According to transition-state theory on HSE06-D3(BJ)//r2SCAN+rVV10, the reaction [C6H5N]H* + Y(MeCp)3 → [C6H5N]Y(MeCp)2* + MeCpH (Y(MeCp)3 = tris(methylcyclopentadienyl)yttrium) at a full inhibitor layer of aniline (bound by aniline + OH* → C6H6N* + H2O; 4.2 per nm²) on amorphous HfO$_2$ with 6.7 OH/nm² (supercell area 1.19 nm², p$_{gas}$ = 10 Pa) (remark: not checked against measurements; from a constrained structure, not a true saddle; one patch of a glass that a learned potential made; with estimated vibrations) has a base-10 logarithm of the unimolecular rate constant from the adsorbed state in s⁻¹ at 250 °C of -26.7.